Computed values

Task: estimate the PBEsol result for the point defect Se_Te (7-fold site) in CuAu2Te4 (space group C2/m, #12) (1 in 16).
Answer: DOS within ~0.4 eV of EF 0.485 states/eV per atom

Q: What does PBEsol give for Zr2IrZn (space group P21/m, #11)?
A: The atomic volume is 18.3 Å^3/atom.

Task: estimate the HSE06 result for a (11-20)-oriented film of LiZrSe2 (about 11 Å thick, with S for the outermost Se).
Answer: workfunction 3.87 eV

Q: What does TM give for the PdIn (001) surface (space group P213, #198) (10.4 Å film) (remark: doubtful: it includes the strain energy of another functional's geometry)?
A: The surface energy is 1.28 J m⁻².

Task: estimate the PBEsol result for the Cd2ZnSSe2 (110) surface (space group Cmc21, #36) (18.6 Å film).
Answer: IP 5.52 eV

Task: estimate the HSE06 result for the neutral point defect V_Te (site 1 of 5) in Cd4Hg2SeTe5 (space group P3m1, #156) (36-atom cell).
Answer: calculated widest DOS gap near the Fermi level EF 1.093 eV and calculated electronic gap between occupied and empty levels 1.093 eV

Task: estimate the r²SCAN result for CaYNi2As2 (space group P-3m1).
Answer: lattice parameter along the a axis 4.011 angstrom and unit-cell parameter c 8.049 angstrom

Task: estimate the MACE-MPA-0 (machine-learned potential) result for the neutral point defect V_S (site 2 of 4) in a sheet of Hf4ZrS8Te2 (30-atom cell, from the pure elements).
Answer: E_f 2.85 eV

Task: estimate the r²SCAN result for In substituting for Mg in MgAg2SnTe4 (space group I-42m) (1 in 5).
Answer: lattice parameter along the a axis 6.455 angstrom, unit-cell parameter c 13.03 angstrom, mean dopant–neighbour distance over the 4 closest atoms 2.847 angstrom and change in average atomic volume 0.820 %

Task: estimate the PBEsol result for the neutral point defect V_Mo in Ta2W2MoN5 (space group P-6m2, #187) (40-atom cell).
Answer: DOS within ~0.4 eV of EF 0.327 states/eV per atom

Task: estimate the rVV10 result for InGaSeTe (space group P63mc, #186).
Answer: E_form -0.40 eV/atom

Task: estimate the HSE06 result for the point defect Sn_Al in Ca3Al2As4 (space group C2/c, #15) (1 in 8).
Answer: calculated widest DOS gap near the Fermi level EF 1.175 eV and calculated electronic gap between occupied and empty levels 0.000 eV